DFT results

| crystal | symmetry | method | remark | result |
|---|---|---|---|---|
| ZrTaN | P4/nmm, tetragonal | r²SCAN | - | states at the Fermi level 0.47 per eV per atom |
| MnPdAu2 | P4/mmm | r²SCAN | - | magnetisation 0.79 T; spin polarisation at Fermi level 2 % |
| Ta5Te2 | I4/mmm, tetragonal | r2SCAN+rVV10 | metallic, and in good metals electrons carry most of the heat | bulk over shear modulus 2.19; longitudinal sound speed 3.06 km/s; transverse sound speed 1.63 km/s; mean sound speed 1.82 km/s; Debye temperature 196 K; minimum lattice thermal conductivity 0.46 W/(m K) |
| KLiTiO3 | Cmcm, orthorhombic | r²SCAN | - | formation energy -2.76 eV/atom |